Simulation summary

[MACE-MPA-0 (machine-learned potential)] Ba4Ga3Ge (space group Pmm2) (remark: without LO-TO splitting): top zone-centre optical mode = 164 1/cm
[SevenNet-0 (machine-learned potential)] MnFeCo₂₀Pd₂ (space group #38) (remark: without LO-TO splitting): top zone-centre optical mode = 321 1/cm
[GGA-PBEsol] WRh₃ (space group #139) (remark: without LO-TO splitting): top zone-centre optical mode = 233 1/cm
[PET-OMat-S (machine-learned potential)] HfTaSi (space group #189) (remark: without LO-TO splitting): top zone-centre optical mode = 448 1/cm
[GGA-PBEsol] MoCo₂Al (space group #225) (remark: without LO-TO splitting): top zone-centre optical mode = 332 1/cm
[GGA-PBEsol] Hf₄ZrRh (space group #123) (remark: without LO-TO splitting): top zone-centre optical mode = 162 1/cm
[LDA] CS₁₄ (space group #166), at 0.5 gigapascals (remark: without LO-TO splitting): top zone-centre optical mode = 1532 1/cm
[MACE-MPA-0 (machine-learned potential)] Ta₇Pt (space group #139) (remark: without LO-TO splitting): top zone-centre optical mode = 155 1/cm
[LDA] RbIrS₂ (space group #164) (remark: without LO-TO splitting): top zone-centre optical mode = 351 1/cm
[PET-OMat-S (machine-learned potential)] Ag2CuIn4 (space group C2/m) (remark: without LO-TO splitting): top zone-centre optical mode = 173 1/cm
[LDA] In3CuO (space group P4/mbm) (remark: without LO-TO splitting): top zone-centre optical mode = 197 1/cm
[PET-OMat-S (machine-learned potential)] CaZr₄N₅ (space group #87) (remark: without LO-TO splitting): top zone-centre optical mode = 554 1/cm
[MACE-MPA-0 (machine-learned potential)] hexagonal lanthanum oxysulphide, (0001) plane strained biaxially by +4.5%, remaining dimensions unchanged (remark: without LO-TO splitting): top zone-centre optical mode = 391 1/cm
[rVV10] C₈H₁₀P₂ (space group #14) (remark: without LO-TO splitting): top zone-centre optical mode = 2993 1/cm
[HSE] Ca₂Rh (space group #140) (remark: without LO-TO splitting): top zone-centre optical mode = 218 1/cm
[GGA-PBEsol] Y₂Ga₃ (space group #63) (remark: without LO-TO splitting): top zone-centre optical mode = 282 1/cm